Calculated properties

trigonal CdZnSSe (space group P3m1) (-1.5% biaxial strain in the (0001) plane) was studied in PET-OMat-S (machine-learned potential), where its lowest zone-center optical phonon frequency (negative if imaginary) equals 46.06 1/cm. Within DFT (LDA), CdI2-type HfSe₂ is found to have a lowest zone-center optical phonon frequency (negative if imaginary) of 103.3 1/cm. TiNbRu2 (space group P4/mmm) was studied in DFT-PBEsol, where its lowest zone-center optical phonon frequency (negative if imaginary) equals 141.7 1/cm. Ruddlesden-Popper Sr₂SnO₄ (space group I4/mmm) was studied in PET-OMAD-S (machine-learned potential), where its lowest zone-center optical phonon frequency (negative if imaginary) equals 79.62 1/cm. trigonal Au₃InGe₄ (space group P3̄m1) was studied in PET-MAD-S 1.6 (machine-learned potential), where its lowest zone-center optical phonon frequency (negative if imaginary) equals 13.62 1/cm. hexagonal ordered In₀.₂₅Sc₀.₇₅N (space group P6̄m2) was studied in DFT-PBEsol, where its lowest zone-center optical phonon frequency (negative if imaginary) equals 128.2 1/cm. Within DFT-PBEsol, rhombohedral CsCrS₂ (space group R3̄m) is found to have a lowest zone-center optical phonon frequency (negative if imaginary) of 72.03 1/cm. tetragonal MoTiN₂ (space group P4/mmm) was studied in DFT-PBEsol, where its lowest zone-center optical phonon frequency (negative if imaginary) equals -222.1 1/cm. AuCu I (+1% biaxial strain in the (001) plane, other dimensions held) was studied in PET-OMat-S (machine-learned potential), where its lowest zone-center optical phonon frequency (negative if imaginary) equals 141.3 1/cm. Within PET-MAD-S 1.6+D3(BJ) (machine-learned potential), rhombohedral Sb₂SSeTe (space group R3m) (-0.75% biaxial strain in the (0001) plane) is found to have a lowest zone-center optical phonon frequency (negative if imaginary) of 43.91 1/cm. Within DFT-PBEsol, tetragonal ordered AlP₀.₆As₀.₄ (space group I4̄m2) is found to have a lowest zone-center optical phonon frequency (negative if imaginary) of 75.58 1/cm, an orientationally averaged electronic relative permittivity ε_r,∞ of 8.818 and a long-wavelength index of refraction (isotropic average) of 2.970. Within GFN1-xTB (tight binding), rutile TiO₂ (space group P4₂/mnm) (-3% biaxial strain in the (001) plane) is found to have a lowest zone-center optical phonon frequency (negative if imaginary) of -192.2 1/cm.